{"formula": "CCHCC/Ru(10-11)", "xc": "rev-vdW-DF2", "remark": "this method missed its lab check", "formation energy (reference species: CH4(g), H2(g)) [eV]": 4.12}
{"formula": "amorphous InGaZnO_x (In/Ga/Zn molar ratio 1/1/2)", "case": "O atom (bonded to 1 In and 2 Zn; 3.50 Å from the defect) at interstitial H (charge -1; as H on metal; nearest metals Zn at 1.7 Å, In at 2.0 Å, Zn at 2.5 Å, Ga at 3.1 Å and Zn at 3.1 Å)", "xc": "r2SCAN", "remark": "such values missed their lab check; a learned potential made the glass; usually not the lowest form at this charge", "electric quadrupole coupling constant C_Q of the O-17 nucleus [MHz]": 4.44, "electric field gradient asymmetry parameter": 0.19}
{"formula": "acid hydrolysis of the Ti–O bond in the TiO2 cluster model TiF3-OTi(OH)3 by aqueous H3O⁺", "case": "3 additional explicit water molecules, 1 M etchant, hydrolysis", "xc": "PBE0-D3(BJ)/SMD//B3LYP-D4", "remark": "this method missed its lab check; probably too high, as the hydronium must stay beside the bond; includes the metal's uptake of water; the metal may hold too few waters; forms with a further bridge, which can be much lower, were left out", "Gibbs free energy of association of the separated reactants into the reactant complex at 25 °C [kJ/mol]": -7.2, "G(TS) − ΣG(isolated reactants) for Ti–O bond cleavage at 25 °C [kJ/mol]": 44.0, "Gibbs free energy change from the separated reactants to the product complex at 25 °C [kJ/mol]": 33.9}
{"formula": "amorphous InGaZnO_x (In/Ga/Zn molar ratio 2/1/2)", "case": "H atom (neighbours In at 1.92 Å (which has 5 O), Zn at 2.04 Å (3 O), In at 2.13 Å (5 O); nearest O at 2.33 and 2.60 Å) at an O vacancy holding one H (charge -1; as H on metal; the missing O was bonded to 2 In and 2 Zn; nearest metals Zn at 2.0 Å, In at 2.1 Å, In at 2.3 Å, Zn at 2.4 Å and Ga at 2.7 Å)", "xc": "HSE06 on r²SCAN geometries", "remark": "such values missed their lab check, which had only other elements; a learned potential made the glass; it may ionize in a larger cell; metals trap two of the electrons, and in HSE06 such forms are almost never as stable as charge +1", "C_Q(²H) [MHz]": -0.032, "electric field gradient asymmetry parameter": 0.82}
{"formula": "dissociative attachment of a free electron to RhOBr (gas phase, products RhBr⁻ and O)", "xc": "r²SCAN-D4//ωB97X-D3(BJ)", "remark": "not checked against measurements", "minimum energy thermochemically required for the reaction at 0 K [eV]": 2.61}
{"formula": "amorphous Al2O3 surface with an OH density of 7.2 nm⁻²", "case": "reaction MoCl5 → MoCl4* + Cl* at a full inhibitor layer of iodoethane (bound by EtI + H* → C2H5* + HI; 4.5 per nm²), less one molecule per cell,, slab cell with a surface area of 1.11 nm²", "xc": "r²SCAN+rVV10", "remark": "an unconfirmed saddle; one patch of a glass that a learned potential made; the slab has a lower form", "dTS(Mo–O), reacting atoms [Å]": 3.08, "dTS(Cl–Al), reacting atoms [Å]": 4.31, "dTS(Mo–Cl), reacting atoms [Å]": 2.23, "dTS(O–Al), reacting atoms [Å]": 1.74}
{"formula": "SiO2 on the polar faces of GaN", "case": "Ga atom (bonded to 3 N at 1.93 to 1.94 Å; 2.0 Å from the defect's centre; 5.9 Å into the GaN from the interface at the Ga face (0001) of GaN) at an N vacancy (charge +1; 5.9 Å into the GaN from the interface at the N face (000-1) of GaN) in a stack", "xc": "HSE06 ΔSCF", "remark": "atoms' shifts narrowly missed their lab check; one small model of the interface", "XPS binding-energy shift of Ga 2p from the same atom's defect-free value [eV]": 0.63}
{"formula": "single Ru atom adsorbed at an A-type, square-microfaceted step of Cu(111)", "xc": "transition-state theory on RPBE with r²SCAN+rVV10's prefactor", "remark": "the same calculation in r2SCAN+rVV10 missed its lab check on barriers; the adatom is metastable, as it's lower once it enters or rearranges the surface", "per-path rate constant for interlayer hopping down the step at 25 °C [s⁻¹]": 0.055, "per-path rate constant for interlayer hopping down the step at 100 °C [s⁻¹]": 30, "per-path rate constant for interlayer hopping down the step at 250 °C [s⁻¹]": 39000, "per-path rate constant for interlayer hopping down the step at 400 °C [s⁻¹]": 2.1e+06}
{"formula": "adsorbed TiI4 on N/Ti-terminated TiN(100)", "xc": "detailed balance with unit sticking on optB88-vdW//rev-vdW-DF2", "remark": "the same calculation in rev-vdW-DF2 missed its lab check on binding energies; an adsorbed state has a lower form, perhaps behind a barrier", "log10 of the rate constant for desorption in s⁻¹ at 200 °C": -5.3, "log10 of the rate constant for desorption in s⁻¹ at 300 °C": -1.4, "log10 of the rate constant for desorption in s⁻¹ at 400 °C": 1.2}
{"formula": "the gas-phase oxidative addition RhCp + H2O → RhHCp(OH)", "xc": "transition-state theory with Eckart tunneling on PW6B95-D3(BJ)//ωB97X-D3(BJ)", "remark": "the same calculation in ωB97M-V missed its lab check on rates; needs a change of spin, so may be far slower; may be far slower at low pressure", "log10 k_HPL (singlet pathway, T = 100 °C, k in cm³/molecule/s)": -18.0, "log10 k_HPL (singlet pathway, T = 200 °C, k in cm³/molecule/s)": -17.0, "log10 k_HPL (singlet pathway, T = 300 °C, k in cm³/molecule/s)": -16.3, "log10 k_HPL (singlet pathway, T = 400 °C, k in cm³/molecule/s)": -15.8}
{"formula": "single Cs atom on freestanding pristine monolayer ZrS2 in the 1T phase", "xc": "r²SCAN+rVV10", "remark": "this method missed its lab check", "binding energy at the most stable site, relative to the free atom (positive = bound) [eV]": 3.21, "formation energy at the most stable site, referenced to bulk Cs [eV]": -2.43}
{"formula": "(101)-oriented α-cristobalite SiO2 with a single-silanol surface concentration of 4.9 × 10¹⁴ cm⁻²", "case": "surface O atom (bonded to Si, and to Si of the adsorbate; level with the adsorbate-free surface's top heavy atom) beside the adsorbed product of the step O-SiMe2(NMe2)* + O3 → O-SiMe(NMe2)(CH2-OOOH)* (earlier: SiMe2(NMe2)2 binds at O-H and loses NMe2 as HNMe2), coverage 0.61 × 10¹⁴ cm⁻²", "xc": "r²SCAN ΔSCF on r²SCAN+rVV10 geometries", "remark": "its lab check passed, but had no case like this; the product may have lower forms", "BE(O 1s) relative to E_vac of the surface prior to adsorption (single-line experimental calibration) [eV]": 537.81, "O 1s CLS relative to the substrate component [eV]": -0.17, "O 1s initial-state shift vs. the substrate line [eV]": -0.08, "final-state contribution to the O 1s core-level shift relative to the substrate peak [eV]": -0.09}
{"formula": "bare Si(100), with buckled dimers (p(2×2))", "case": "intact adsorbed H2O, coverage 0.85 per nm²", "xc": "r²SCAN on r²SCAN+rVV10 geometries", "ΔE_vac (adsorbate-covered minus adsorbate-free surface) [eV]": -0.61}
{"formula": "V_O defect in the interface region of a-Al2O3 on a-InGaZnO4", "case": "z = 0.2 Å into a-InGaZnO4 (z = 0 at interface 1), bonding neighbors: 1 Al, 1 Ga, 1 Zn", "xc": "HSE06", "remark": "one site in one model; one charge is only metastable; the glass itself may hold the carrier; a lower structure may be missing; this method missed its lab check; includes rebonding", "E − EV of amorphous InGaZnO4 for the vertical +1 → +2 transition [eV]": 0.72, "relaxation energy after the vertical transition from charge +1 to +2 [eV]": 2.57, "ΔQ (+2/+1) [amu^½ Å]": 14.6}
{"formula": "monoclinic HfO2", "sg": "P21/c", "case": "Mo on Hf's site, in its lowest form at each charge", "xc": "HSE06", "remark": "the supercell may bias an open shell's anisotropy; not checked against measurements", "∂E^f/∂ε_biax, (001) plane, tensile ε > 0, q = +1, EF = VBM [meV/%]": 126, "strain derivative of the defect formation energy under uniaxial tension along [100], charge state +1, Fermi level at the VBM [meV/%]": 67}
{"formula": "bond cleavage in SiF4* forming SiF3* + F* on Si-terminated tetragonal MoSi2(112) after preadsorption of 14.5 F atoms nm⁻²", "case": "lateral cell area: 1.24 nm²", "xc": "RPBE//rev-vdW-DF2", "remark": "not checked against measurements; the surface itself rearranges; the layer rearranges into a lower form than its reference; the layer rearranges into a higher form than its reference, and a lower one may exist; an adsorbed state may be short-lived; the layer has a lower arrangement that the search missed; may include a further rebuilding of the surface", "ΔrE for separately adsorbed species [eV]": 1.93}
{"formula": "pseudomorphic Re film on Ti(0001)", "case": "θ = 3 ML", "xc": "r²SCAN+rVV10", "remark": "the slab's magnetism may be an artefact", "work function [eV]": 4.93, "shortest distance between the first layer and substrate Ti atoms [Å]": 2.56, "layer-resolved Hirshfeld spin moment per atom of the top layer, absolute value [μ_B]": 0.00, "surface-layer d-band centre with respect to the Fermi level [eV]": -0.51}
{"formula": "the fcc Ir(111) / 4 atomic planes of rock-salt TiN(001) / fcc Ir(111) junction", "case": "listed from the bottom up, matched at 16:11:16 surface cells, strained by up to 2.4%, each crystal's close-packed rows turned from the last one's by 4° then 4°, the two leads aligned", "xc": "r2SCAN", "remark": "an idealized interface; a lower structure may exist", "areal Bader charge density of the bottom Ir [e/nm²]": -2.5, "total Bader net charge of the TiN divided by cross-sectional area [e/nm²]": 5.0, "areal Bader charge density of the top Ir [e/nm²]": -2.5}
{"formula": "amorphous Ga2O3", "case": "H atom (neighbours Ga at 1.57 Å (which has 3 O), Ga at 2.17 Å (4 O); nearest O at 2.40 and 2.50 Å) at interstitial H (charge -1; as H on metal; nearest metals Ga at 1.6 Å, Ga at 2.2 Å, Ga at 2.5 Å, Ga at 2.6 Å and Ga at 3.2 Å)", "xc": "LAK on r²SCAN geometries", "remark": "such values missed their lab check, which had only other elements; a learned potential made the glass; usually not the lowest form at this charge; includes a lasting rearrangement of the glass", "C_Q(²H) [MHz]": 0.077, "electric field gradient asymmetry parameter": 0.22}
{"formula": "GaN (gallium nitride)", "case": "H(i)–Ge(Ga) complex, total magnetic moment 0 μB for q = +2 and 1 μB for q = +1, metastable configuration at q = +2", "xc": "HSE06", "remark": "one charge is never the lowest (negative U); the pair isn't bound at some charges; from an extrapolated curve; such values missed their lab check", "structural relaxation energy of the q = +1 state from the atomic positions of the q = +2 state [eV]": 1.75, "SHR in charge state +1, from the geometry of charge state +2": 57}
{"formula": "NH2/NH-terminated β-Si3N4(0001) (6.0 NH2 nm⁻², 6.0 NH nm⁻²)", "case": "band of the C-C stretch of CH bonded to two C and Hf (mixed with the skeletal bend at Hf bonded to five C and three N; the lower in wavenumber of 2 such; one mode per cell) at the reacting site after the step N-H* + HfCp(NMe2)3 → N-Hf(C5H5)(NMe2)2* + HNMe2, A_cell = 1.5 nm²", "xc": "PBEsol", "remark": "the product may have lower forms", "mean bond distance of the stretching bonds [Å]": 1.417}
{"formula": "Mo(PF)F/Mo(110)", "xc": "optB88-vdW//rev-vdW-DF2", "remark": "the same calculation in rev-vdW-DF2 missed its lab check", "formation energy referenced to solid Mo and gas-phase HF, PH3 and H2 [eV]": -3.28}
{"formula": "amorphous InGaZnO4", "case": "O atom (neighbours Ga at 1.86 Å (which has 3 O), In at 2.18 Å (5 O), In at 2.19 Å (5 O); 3.08 Å from the defect) at an O vacancy (charge +1; the missing O was bonded to 1 In, 1 Ga and 1 Zn; nearest metals Ga at 1.7 Å, Zn at 2.1 Å, In at 2.4 Å, Zn at 3.0 Å and Ga at 3.5 Å)", "xc": "r2SCAN", "remark": "a learned potential made the glass; this form is never the stable one in HSE06", "s-projected atomic spin population (PAW sphere) [electrons]": 0.006, "l = 1 projected spin population in the atom's PAW augmentation sphere [electrons]": 0.054}
{"formula": "NbS", "sg": "P-6m2", "xc": "r²SCAN+SOC", "remark": "not checked against measurements", "SF, summed over both spins [Å⁻²]": 37.0, "vF (Fermi-surface average) [×10⁵ m/s]": 6.22, "Fermi-level DOS per atom [states/(eV atom)]": 0.636}